| Formula | Functional | Remark | Reaction energy at infinite separation of the adsorbed species [eV] |
|---|---|---|---|
| CHCCHCCHO* → CHCCHCCH* + O* on Rh(100) | RPBE//rev-vdW-DF2 | not checked against measurements | 0.25 |
| Ir(CH2CHCH2)3 + H → Ir(CH2CHCH2)2 + CH3CHCH2 reaction with all species adsorbed on Ir(100) | RPBE//rev-vdW-DF2 | this method puts whole depositions too far uphill | -2.82 |